rev-vdW-DF2 run on In_Ti in TiSi₂(131) (C54 phase, Si/Ti termination, site depth 4.6 Å), indexed with a < b < c (remark: this method missed its lab check on pure metals) finished: substitution energy (In taken from gaseous InH3 minus 3/2 H2, Ti returned to solid Ti) = 1.67 eV
r2SCAN+rVV10 on rescaled rev-vdW-DF2 geometries run on substitutional Nb at the Co site 0.2 Å below the Al/Co-terminated CoAl(110) surface (remark: the same calculation in rev-vdW-DF2 missed its lab check on pure metals; the slab may have a lower magnetic state) finished: substitution energy (Nb taken from solid Nb, Co returned to ferromagnetic solid Co) = 1.12 eV, segregation energy (from the like site 4.1 Å deep, negative if this site is favored) = -1.92 eV
BEEF-vdW on rescaled rev-vdW-DF2 geometries run on Ga_Si defect 4.5 Å beneath the Mo/Si-terminated tetragonal MoSi₂(110) surface (remark: the same calculation in rev-vdW-DF2 missed its lab check on pure metals) finished: substitution energy (Ga taken from gaseous GaH3 minus 3/2 H2, Si returned to solid Si) = -0.65 eV
r2SCAN+rVV10 on rescaled rev-vdW-DF2 geometries run on TiN(100) with one N at 2.1 Å depth replaced by Pt (remark: the same calculation in rev-vdW-DF2 missed its lab check on pure metals) finished: substitution energy (Pt taken from solid Pt, N returned to gaseous NH3 minus 3/2 H2) = 6.25 eV, segregation energy (from the like site 4.3 Å deep, negative if this site is favored) = -0.35 eV
PBEsol on r2SCAN geometries run on La on W's site in amorphous Ta40W35Si25, mean over sites (remark: not checked against measurements; a learned potential made the glass; only 2 sites gave a value) finished: substitution energy (against bulk La and bulk W) = 2.53 eV
RPBE on rescaled rev-vdW-DF2 geometries run on substitutional Ir at a site 3.7 Å below the Rh(100) surface (remark: the same calculation in rev-vdW-DF2 missed its lab check on pure metals) finished: substitution energy (Ir taken from solid Ir, Rh returned to solid Rh) = -0.06 eV
RPBE on r2SCAN geometries run on Pt at an W site in a-W₅₀Si₂₀N₃₀, site-averaged (remark: not checked against measurements; a learned potential made the glass) finished: substitution energy (against bulk Pt and bulk W) = 0.41 eV
PBEsol on r2SCAN geometries run on La at an Ni site in a-Ni₅₅W₄₅, site-averaged (remark: not checked against measurements; a learned potential made the glass) finished: substitution energy (against bulk La and bulk Ni) = 2.87 eV
BEEF-vdW on rescaled rev-vdW-DF2 geometries run on rhodium replacing one host atom in the outermost plane of the ruthenium (101̄1) surface (remark: the same calculation in rev-vdW-DF2 missed its lab check on pure metals) finished: substitution energy (Rh taken from solid Rh, Ru returned to solid Ru) = -0.44 eV, segregation energy (from the like site 4.4 Å deep, negative if this site is favored) = -0.43 eV
r2SCAN+rVV10 on rescaled rev-vdW-DF2 geometries run on one Zr dopant atom occupying a lattice site in the surface plane of FM Co(0001) (remark: the same calculation in rev-vdW-DF2 missed its lab check on pure metals) finished: substitution energy (Zr taken from solid Zr, Co returned to ferromagnetic solid Co) = -0.38 eV, segregation energy (from the like site 4.0 Å deep, negative if this site is favored) = -1.14 eV
BEEF-vdW on rescaled rev-vdW-DF2 geometries run on Ti₅Si₃(0001) slab with one Ga atom substituted at the Si site 5.1 Å below its Si/Ti-terminated surface (remark: the same calculation in rev-vdW-DF2 missed its lab check on pure metals) finished: substitution energy (Ga taken from gaseous GaH3 minus 3/2 H2, Si returned to solid Si) = -0.42 eV
BEEF-vdW on rescaled rev-vdW-DF2 geometries run on one Hf atom filling a single Si vacancy in the uppermost plane of the Ni/Si-terminated NiSi (010) facet, lattice parameters b < a < c (remark: the same calculation in rev-vdW-DF2 missed its lab check on pure metals) finished: substitution energy (Hf taken from solid Hf, Si returned to solid Si) = -0.14 eV, segregation energy (from the like site 5.0 Å deep, negative if this site is favored) = -0.92 eV
BEEF-vdW on rescaled rev-vdW-DF2 geometries run on single Ag_Al defect 5.7 Å beneath the Al-terminated NiAl(100) surface (remark: the same calculation in rev-vdW-DF2 missed its lab check on pure metals; the clean slab may be magnetic) finished: substitution energy (Ag taken from solid Ag, Al returned to solid Al) = 1.86 eV
r2SCAN+rVV10 on rescaled rev-vdW-DF2 geometries run on ScSi(010) slab with one S atom substituted at the Si site 5.4 Å below its Sc-terminated surface, lattice parameters c < a < b (remark: the same calculation in rev-vdW-DF2 missed its lab check on pure metals; run without spin, though it may be magnetic) finished: substitution energy (S taken from gaseous H2S minus H2, Si returned to solid Si) = -0.52 eV
rev-vdW-DF2 run on substitutional Rh at a top-layer Si site of the Si-terminated ZrSi₂(021) surface, lattice parameters c < a < b (remark: this method missed its lab check on pure metals) finished: substitution energy (Rh taken from solid Rh, Si returned to solid Si) = 0.60 eV, segregation energy (from the like site 5.6 Å deep, negative if this site is favored) = -0.43 eV
RPBE on rescaled rev-vdW-DF2 geometries run on N-terminated ε-TaN(101̄1) surface with one N atom 4.8 Å below it replaced by Hf, relaxed Hf position: off-site (remark: the same calculation in rev-vdW-DF2 missed its lab check on pure metals; metastable, as a structure with a displaced host atom lies over 1 eV lower) finished: substitution energy (Hf taken from solid Hf, N returned to gaseous NH3 minus 3/2 H2) = 10.12 eV
RPBE on rescaled rev-vdW-DF2 geometries run on H in place of one Pt atom 2.3 Å below the Pt(111) surface, H sits at the side of the vacancy, whose formation is included (remark: the same calculation in rev-vdW-DF2 missed its lab check on pure metals) finished: substitution energy (H taken from gaseous ½ H2, Pt returned to solid Pt) = 0.27 eV, segregation energy (from the like site 4.6 Å deep, negative if this site is favored) = -0.26 eV
BEEF-vdW on rescaled rev-vdW-DF2 geometries run on germanium replacing one silicon atom in the outermost layer of the (210) surface of TiSi terminated by silicon and titanium, unit-cell axes b < c < a (remark: the same calculation in rev-vdW-DF2 missed its lab check on pure metals) finished: substitution energy (Ge taken from solid Ge, Si returned to solid Si) = -0.15 eV, segregation energy (from the like site 5.0 Å deep, negative if this site is favored) = -0.66 eV
rev-vdW-DF2 run on substitutional Zr at a site 2.2 Å below the Ta(110) surface (remark: this method missed its lab check on pure metals) finished: substitution energy (Zr taken from solid Zr, Ta returned to solid Ta) = 0.50 eV, segregation energy (from the like site 4.6 Å deep, negative if this site is favored) = 0.03 eV
r2SCAN+rVV10 on rescaled rev-vdW-DF2 geometries run on substitutional Nb at a site 2.5 Å below the Cu(110) surface (remark: the same calculation in rev-vdW-DF2 missed its lab check on pure metals) finished: substitution energy (Nb taken from solid Nb, Cu returned to solid Cu) = 1.12 eV, segregation energy (from the like site 3.7 Å deep, negative if this site is favored) = -0.19 eV
PBEsol on r2SCAN geometries run on V at an W site in a-W₅₀Si₂₀N₃₀, site-averaged (remark: not checked against measurements; a learned potential made the glass) finished: substitution energy (against bulk V and bulk W) = -1.05 eV
r²SCAN run on Mg at an W site in a-W₄N, site-averaged (remark: not checked against measurements; a learned potential made the glass) finished: substitution energy (against bulk Mg and bulk W) = 0.71 eV
PBEsol on r2SCAN geometries run on Ge at an Ti site in a-Ti₄₂Si₈N₅₀, site-averaged (remark: not checked against measurements; a learned potential made the glass) finished: substitution energy (against bulk Ge and bulk Ti) = 3.74 eV
PBEsol on r2SCAN geometries run on Mg at an Zr site in a-Zr₄₁Si₁₁N₄₈, site-averaged (remark: not checked against measurements; a learned potential made the glass) finished: substitution energy (against bulk Mg and bulk Zr) = 1.72 eV